| Crystal | Symmetry | Theory | Remark | Mixing energy relative to ScGa and ScAl in the Cmcm structure [meV atom⁻¹] |
|---|---|---|---|---|
| monoclinic ordered ScAl0.75Ga0.25 | Cm | PET-OMat-S (machine-learned potential) | doubtful: the cell and its end members may not have kept one structure | 7.630 |